Calculated properties

## monoclinic zirconium dioxide [P21/c], Y substituting for Zr complexed with F substituting for O, in its lowest form at each charge
DFT-HSE06 results
remark: not checked against measurements
(0/1-) defect level above the top of the valence band: 5.21 eV
∂(ε(0/-1) − E_VBM)/∂P: 11 meV/GPa
d(EC − ET)/dp, 0/-1 level: -14 meV/GPa

## protolytic elimination of HF from IrF6 + H2O2 to form Ir(OOH)F5 in the gas phase
transition-state theory with Eckart tunneling on r2SCAN-D4//ωB97X-D3(BJ) results
remark: the same calculation in ωB97M-V missed its lab check on rates; needs a change of spin, so may be far slower; overstated, as the saddle lies below the reactants; strong spin-orbit coupling is left out
log₁₀(k∞/cm³ molecule⁻¹ s⁻¹) at 100 °C for the quartet pathway: -19.4
log₁₀(k∞/cm³ molecule⁻¹ s⁻¹) at 200 °C for the quartet pathway: -17.9
log₁₀(k∞/cm³ molecule⁻¹ s⁻¹) at 300 °C for the quartet pathway: -16.8
log₁₀(k∞/cm³ molecule⁻¹ s⁻¹) at 400 °C for the quartet pathway: -16.1

## gas-phase dissociative ionization e⁻ + AcOnBu → CH3CH2CH2CHOC(O)CH3⁺ + H + 2 e⁻, parent molecule: butyl acetate
CCSD(T)//ωB97X-D3(BJ) results
thermodynamic threshold (T = 0 K): 10.66 eV

## hafnium silicate [I41/amd], Y substituting for Hf, charge 0, spin 1/2, about C1 symmetry, nucleus: Si with 4 O at 1.61 to 1.66 Å, 2.91 Å from the atom with the most spin
PBEsol on HSE06 geometries results
remark: the defect's images may have set the spin's place; the isotropic part lacks core polarization
isotropic part of the ²⁹Si hyperfine tensor: 10.8 MHz
A_dip(²⁹Si) (A∥ = A_iso + 2A_dip): -0.44 MHz

## aqueous-phase hydrolysis of the Ti-O linkage by H3O⁺ in the Ti(OH)3-OTi(OH)3 cluster representing TiO2, no further explicit waters, etchant at 1 mol/L, hydrolysis
PBE0-D3(BJ)/SMD//B3LYP-D4 results
remark: this method missed its lab check; the change with temperature is unreliable; the metal has fewer neighbors than in many solids, so may react far more easily than its film; the metal may hold too few waters; with so few waters the barrier may be far off; ωB97M-V's barriers on metals are below measured ones; forms with a further bridge, which can be much lower, were left out
log10 of the per-bond transition state theory rate in s⁻¹ at 80 °C in 1 M etchant: 5.4
log10 of the per-bond transition state theory rate in s⁻¹ at 160 °C in 1 M etchant: 6.9

## CH3I* → CH3* + I* on Si-terminated ZrSi2(021) (c < a < b)
harmonic transition-state theory on r2SCAN+rVV10//rev-vdW-DF2 results
remark: the same calculation in rev-vdW-DF2 missed its lab check on barriers
200 °C forward rate constant, log10(k/s⁻¹): 5.0
300 °C forward rate constant, log10(k/s⁻¹): 6.4
400 °C forward rate constant, log10(k/s⁻¹): 7.3
log10 of the reverse reaction rate per site in s⁻¹ at unit coverages and 300 °C: -14.5
log10 of the probability of reaction per surface impingement from the gas at 300 °C: -2.8

## NiSi [Pnma], Ga-O pair (Ga on Si's site and O off-centre on a vacant Ni site), MnP type structure, 96-site supercell, 2.95 Å apart, on lattice sites 2.26 Å apart, sharing no host neighbours, O beside 3 Si
DFT-r2SCAN results
remark: not checked against measurements; may include binding to the vacancy beside O
Eb (positive if bound): 0.185 eV

## hydroxylated (-111)-oriented monoclinic HfO2 surface with 2.3 × 10¹⁴ terminal and 2.3 × 10¹⁴ bridging OH per cm², loss peak (mostly the O-H stretch of OH bonded to two Hf) in the infrared difference spectrum (after less before, reacting groups only, field normal to the surface, 20 cm-1 line width) of the step O-H* + HfCp2Cl2 → O-Hf(C5H5)2Cl* + HCl, 1.3 nm² cell
r2SCAN+rVV10 results
remark: not checked against measurements; other bonds also changed, which the equation doesn't show; the product may have lower forms
integrated IR intensity of a single line as high as the loss peak, per cell: 13 km/mol

## aqueous conversion of [Hg(C2O4)2(H2O)2]²⁻ (distorted square pyramidal, singlet, ligand bound by 3 carboxyl O) to [Hg(C2O4)2(H2O)]²⁻ (square pyramidal, singlet, ligand bound by 4 carboxyl O), balanced by liquid water; ligand, in any protonation state: oxalate
r2SCAN-D4/SMD//B3LYP-D4 with no outer waters results
remark: not checked against measurements
Gibbs energy change under standard-state conditions at 25 °C: -8.9 kJ mol⁻¹

## hafnium diboride [P6/mmm], oxygen trapped by the boron vacancy, O next to 1 B
DFT-r2SCAN results
O vibrational energy ħω (lowest of three modes, frozen host lattice): 39 meV
intermediate ħω of the three localized O modes in a rigid host lattice: 52 meV
highest O vibrational frequency ħω in the rigid-lattice approximation: 95 meV

## CH3COOH adsorbed on bare Ni(100), coverage 1.04 per nm², intact
vdW-DF2 results
minimum C-Ni distance between adsorbate C and surface Ni: 2.03 angstrom

## TaN [P-62m], dissolved Zn, rich limits set by the pure elements or spontaneous vacancies, ignoring other compounds
DFT-r2SCAN results
remark: not checked against measurements; may not be converged with the cell's size; this route is in doubt
Ta-rich equilibrium activation enthalpy of interstitial diffusion, with its most stable site as the zero of energy: 7.49 eV
N-rich equilibrium activation enthalpy of interstitial diffusion, with its most stable site as the zero of energy: 10.19 eV

## MgZnSe2 [P-4m2], interstitial Ru, an ordered alloy
DFT-HSE06 results
shortest Ru–Se bond length, q = +2: 2.67 angstrom
shortest Ru–Zn bond length, q = +1: 2.63 angstrom
shortest Ru–Zn bond length, q = 0: 2.55 angstrom

## vanadium carbide [Fm-3m], boron trapped by the carbon vacancy, B next to 6 V, including the vacancy's formation, B taken from B2H6 with release of H2, removed C referred to the pure element
DFT-r2SCAN results
remark: not checked against measurements; run without spin, though r2SCAN would give the crystal moments
dissolution energy neglecting zero-point vibrations: 0.35 eV
heat of solution with zero-point correction: 0.03 eV

## gallium nitride, N self-interstitial complexed with Si substituting for Ga, charge +1, spin 1/2, about Cs symmetry, nucleus: Ga with 4 N at 1.96 Å, 2.9 Å from the atom with the most spin
r2SCAN on HSE06 geometries results
remark: the sign means little, as η is near 1
CQ(⁶⁹Ga): 3.92 MHz

## α-cristobalite SiO2(101) with a single-silanol density of 4.9 nm⁻², band of the antisymmetric Si-C stretch of CH3 bonded to Si (mixed with the rock of CH3 bonded to Si; one mode per cell) at the reacting site before the step O-SiMe3* + GaMe3 → O-GaMe2* + SiMe4 (earlier: SiMe3(NMe2) binds at O-H and loses NMe2 as HNMe2), 1.6 nm² cell
rev-vdW-DF2 results
remark: not checked against measurements; less sure, as it couples to atoms that were held
integrated IR absorption intensity per cell, polarised along the surface normal: 0.1 km/mol

## zinc-blende GaAs [F-43m], interstitial Pt, neutral
DFT-HSE06 results
remark: rough, as an atom is too loosely held to be harmonic
on-site IFC of Pt (softest axis): 1.9 eV/Å²
on-site force constant of Pt along the intermediate principal axis: 7.5 eV/Å²
Pt self-force constant along the stiffest principal axis: 7.5 eV/Å²

## excess Nb atom in non-crystalline Ru50Zr50, relaxed from the largest voids, mean over sites
DFT-r2SCAN results
remark: not checked against measurements; a learned potential made the glass
solution energy relative to bulk Nb: 0.61 eV

## regular Si-O bond near the interface of HfO2/SiO2 on Si0.75Ge0.25(001) strained to Si, 1.7 Å into the amorphous SiO2 from interface 1, the upper (001) face of Si0.75Ge0.25 against SiO2, total charge 0, reaction: among the atoms of Si-O + H2O, a step that breaks Hf-O and O-H and forms O-H and Si-O
RPBE results
remark: one path at one site in one model; a more direct path may be much lower; an end point may not be fully relaxed; not checked against measurements
forward activation energy: 2.79 eV
ETS − EFS: 0.46 eV

## amorphous In-Ga oxide (In:Ga = 1:5), In atom (bonded to 6 O at 2.08 to 2.33 Å), defect-free, quenched sample 5
r2SCAN with semicore states results
remark: such values missed their lab check, which had only other elements; a learned potential made the glass
QCC C_Q for In-115: -165 MHz

## excess Ga atom in non-crystalline Ni60Nb40, relaxed from the largest voids, mean over sites
DFT-r2SCAN results
remark: this method missed its lab check; a learned potential made the glass; single hops understate the barrier to diffusion
smallest single-jump activation barrier: 1.19 eV

## amorphous gallium zinc oxide with an atomic Ga:Zn ratio of 1:1, H atom (of a hydroxyl; nearest O at 0.996 and 1.59 Å; its O has Ga at 1.83 Å (which has 4 O), Zn at 1.95 Å (4 O)) at interstitial H (charge -1; as a hydroxyl; nearest metals Ga at 2.4 Å, Zn at 2.5 Å, Zn at 2.5 Å, Ga at 2.8 Å and Ga at 3.0 Å)
DFT-r2SCAN results
remark: such values missed their lab check, which had only other elements; a learned potential made the glass; metals trap two of the electrons
nuclear quadrupole coupling constant C_Q of ²H: 0.196 MHz
ηQ: 0.15

## otherwise H-covered Si(001)-2×1 with rebonded SB steps, reaction SiH3CH3(g) → SiH3* + CH3* (dissociative adsorption) at the two atoms of the upper terrace's last dimer (bare Si and bare Si), 4.73 nm² cell
transition-state theory on rev-vdW-DF2//r2SCAN+rVV10 results
remark: r2SCAN+rVV10 missed its lab check on barriers; a bare dimer is flat rather than buckled in some state
log10 of the rate coefficient in s⁻¹ for crossing the barrier out of the adsorbed state at 800 °C: 6.8

## heavily Cd-doped InAlP2 (P-4m2) with 6.25% substitution on the In sublattice (6.8×10²⁰ cm⁻³), ordered alloy, periodic array of neutral dopants, at the undoped r2SCAN lattice, no spin-orbit coupling
DFT-r2SCAN results
remark: not checked against measurements
undoped-host energy of the Γ–Z conduction valley 0.21 of the way from Γ toward Z, measured from the CBM: 0.133 eV
change on doping in the energy of the conduction valley at 0.21 of the way from Γ to Z relative to the band edge: 0.002 eV
EC,R − E_CBM (undoped host): 0.264 eV
doping-induced change in the separation of the R conduction valley from the CB minimum: 0.006 eV

## non-crystalline In–Ga–Zn oxide with [In]:[Ga]:[Zn] = 3:2:1, In atom (bonded to 5 O; 3.48 Å from the defect) at an O vacancy holding one H (charge -1; as H on metal; the missing O was bonded to 3 In; nearest metals In at 1.9 Å, In at 2.0 Å, In at 2.4 Å, In at 3.0 Å and Ga at 3.5 Å)
HSE06 on r2SCAN geometries results
remark: such values missed their lab check, which had only other elements; a learned potential made the glass; metals trap two of the electrons, and in HSE06 such forms are almost never as stable as charge +1
QCC C_Q for In-115: -107 MHz

## AlH3(N(CH3)3) adsorbed on Al/Co-terminated CoAl(110) precovered with 3.3 CH2CHCH2 per nm², 0.91 nm² cell
RPBE//rev-vdW-DF2 results
remark: the same calculation in rev-vdW-DF2 missed its lab check on clean surfaces; it may split as it lands
adsorption energy relative to that on the clean surface (positive = destabilized): 1.16 eV

## N on O's site near the interface of SiO2 on the polar faces of Al0.25Ga0.75N, 2.5 Å into the amorphous SiO2 from interface 2, the N face, (000-1), of Al0.25Ga0.75N against SiO2, at a site bonded to 2 Si
HISS results
remark: one site in one model; includes a wider rearrangement of the stack; not converged with the cell's size; the same calculation in HSE06 missed its lab check
trap energy ET − EV for the +3/+2 transition, with respect to the Al0.25Ga0.75N valence band: 0.48 eV
trap energy ET − EV for the +2/+1 transition, with respect to the Al0.25Ga0.75N valence band: 1.31 eV

## 4H-silicon carbide [P63mc], Al substituting for C, on the quasi-cubic site of C, net spin 2 μB at charge +3 and 1 μB at charge +2
HISS results
remark: the spin is unsure; the same atoms are lower as another defect; such values missed their lab check
emission linewidth at 0 K for electron capture by the +3 charge state: 0.40 eV

## cleavage of the Si–N bond in the silicon nitride model cluster Si(OH)3-NHSi(OH)3 by aqueous HF2⁻ in the presence of NH4⁺, 3 further explicit waters, etchant at 1 mol/L, its parts already together, an alternative to the lowest path found, associative path
ωB97M-V/C-PCM//B3LYP-D4 results
remark: this method missed its lab check; ωB97M-V's Si-N barriers are far below those from measured etch rates
Gibbs free energy barrier at 25 °C (largest rise from the reactants or any preceding minimum): 51.5 kJ mol⁻¹

## amorphous indium zinc oxide with an atomic In:Zn ratio of 1:2, O atom (bonded to 3 In and 1 Zn; 3.39 Å from the defect) at interstitial H (charge -1; as a hydroxyl; nearest metals Zn at 2.4 Å, Zn at 2.4 Å, In at 2.6 Å, In at 2.7 Å and Zn at 2.7 Å)
DFT-r2SCAN results
remark: such values missed their lab check; a learned potential made the glass; it may ionize in a larger cell; metals trap two of the electrons, and in HSE06 such forms are almost never as stable as charge +1; includes a lasting rearrangement of the glass; the sign means little, as η is near 1
¹⁷O quadrupole coupling C_Q (eQV_zz/h): 2.09 MHz
ηQ: 0.93

## gaseous Sn(CH3)3(OH)
ωB97X-D3(BJ) results
magnitude of the dipole moment: 2.21 D

## cristobalite-like germanium diselenide [I-42d], Sc substituting for Ge
r2SCAN+rVV10 with HSE06 band edges results
remark: less sure for a partly filled d or f shell; this method missed its lab check
(1+/1-) defect level above the top of the valence band: 0.44 eV
(1+/1-) defect level below the bottom of the conduction band: 1.94 eV